First-principles data

With PBEsol ΔSCF on r²SCAN+rVV10 geometries, we obtain for a Br atom (in Br2Hf; bonded to Hf) of the adsorbed product of the step O-H* + O-HfBr3* → (O)2HfBr2* + HBr (earlier: HfBr4 binds at O-H and loses Br as HBr) on hydroxylated (1̄11) face of monoclinic-phase HfO₂ bearing 2.3 terminal and 2.3 bridging OH groups per square nanometer (coverage 0.76 per nm²) (remark: not checked against measurements; the product may have lower forms) a Br 3d5/2 core-electron binding energy shift (ΔCEBE) relative to Br bound to Hf in an isolated HfBr₄ molecule of -2.28 eV.